With HSE06@PBE, we obtain for the (100) surface of SrI2 [Pnma] (12.6 Å film) an ionization potential of 6.94 eV.
With r2SCAN meta-GGA, we obtain for the (11-20) rhombohedral AsHg2I surface [R3m] (film 8.9 angstroms in thickness) an ionization potential of 5.28 eV.
With DFT-LDA, we obtain for a sheet of TlAlBr4 [C2/m] (2 layers) an ionization potential of 6.70 eV.
Calculations on a free-standing 2D crystal of Ga4In2S5Se with r2SCAN meta-GGA (remark: doubtful) yield an ionization potential of 6.27 eV.
With PBE+D3(BJ), we obtain for a sheet of InGaSe2 [R3m] (4 layers) (remark: doubtful) an ionization potential of 5.62 eV.
With LAK, we obtain for the (110) 3C-AlN surface (film 15.5 angstroms in thickness) an ionization potential of 5.85 eV. Experimentally, AlN (P63mc) has an ionisation energy of 9.5 eV (air-exposed epitaxial film, unchanged after sputter and anneal, synchrotron ARUPS).
Calculations on the (100) surface of SnSi3 [Pmma] (7.9 Å film, hydrogen-capped) with revPBE yield an ionization potential of 4.64 eV.
With HSE06 hybrid DFT, we obtain for Pb substituting for P (site 1 of 2) in a sheet of AgP2BiS6 (1 in 6) an ionization potential of 6.68 eV.
Calculations on the (100) orthorhombic Pb3S2Se surface [Imm2] (film 8.6 angstroms in thickness) with DFT (PBE) yield an ionization potential of 4.78 eV.
With DFT (PBEsol), we obtain for the (11-20) surface of CdHgSTe [R3m] (8.7 Å film) an ionization potential of 5.37 eV.
Calculations on a free-standing 2D crystal of monoclinic MoSe4W [C2/m] (number of layers: 2) with HSE06@PBE yield an ionization potential of 5.17 eV.
Calculations on the (001) B1 IK surface (film 17.5 angstroms in thickness) with SCAN yield an ionization potential of 5.96 eV. When IK (Fm-3m) is measured, the ionisation energy is 7.19 eV (photoelectric threshold).
With r2SCAN meta-GGA, we obtain for the (11-20) rhombohedral Al2AsP surface [R3m] (film 11.8 angstroms in thickness) an ionization potential of 5.79 eV.
With DFT (PBEsol), we obtain for the (100) orthorhombic CCsNS surface [Pnma] (film 8.2 angstroms in thickness) an ionization potential of 5.47 eV.
With DFT-LDA, we obtain for a free-standing 2D crystal of CdI2-type HfS2 (number of layers: 3) an ionization potential of 6.46 eV.
With PW91, we obtain for the (111) antifluorite Br6K2Pt surface (film 12.2 angstroms in thickness) an ionization potential of 6.36 eV.
With DFT (PBE), we obtain for the (11-20) trigonal B2NP surface [P3m1] (film 4.3 angstroms in thickness) an ionization potential of 5.36 eV.
Calculations on the (11-20) rhombohedral AlLuO3 surface [R3c] (film 10.5 angstroms in thickness) with DFT (PBE) yield an ionization potential of 6.28 eV.
With revPBE, we obtain for a free-standing 2D crystal of Se5Sn3Te (remark: doubtful) an ionization potential of 5.84 eV.
With DFT-LDA, we obtain for a free-standing 2D crystal of hexagonal BN [P-6m2] (1-layer-thick film) an ionization potential of 6.22 eV.
Calculations on a neutral V_Sn center in a sheet of Se2Sn (36-atom host supercell) with DFT (PBE) yield an ionization potential of 5.62 eV.
Calculations on the (11-20) wurtzite AlSb surface [P63mc] (film 10.9 angstroms in thickness) with RPBE yield an ionization potential of 4.90 eV. In the lab, AlSb (phase not stated) shows an ionisation energy of 5.22 eV (photothreshold).
With HSE06@PBE, we obtain for the (100) orthorhombic GeO4Si surface [Pmn21] (film 8.4 angstroms in thickness) an ionization potential of 8.29 eV.
With DFT (PBEsol), we obtain for a (11-20)-cut slab of AsPTa2 (≈10 Å thick, As → Sb substitution at the outermost As sites) an ionization potential of 4.44 eV.